DFT results

Formula, Space group, Method, Hill-averaged shear modulus G_H [GPa], Modulus of elasticity (Hill average) [GPa], Highest phonon frequency at q = 0 for the cell used in the calculation [cm-1], "E_mix (ref. LaY₅As₆ and LaY₅P₆, both C2/m) [meV atom⁻¹]", Poisson's ratio (Voigt–Reuss–Hill average), Longitudinal wave velocity of the polycrystalline aggregate [km s⁻¹]
LaY₅As₅P, "Cm, #8", PET-MAD-S 1.6 (machine-learned potential), 52.72, 127.5, 252.4, 0.014, 0.209, 5.132